Computed values

a C vacancy near the interface of SiO2 on 4H-SiC(11-20), 5.3 Å into the 4H-SiC from interface 1, at a site bonded to 4 Si | HSE06 (remark: one site in one model; this method missed its lab check) | effective correlation energy U (charge +1) 0.07 eV | effective correlation energy U (charge 0) 1.23 eV | effective correlation energy U (charge -1) -0.05 eV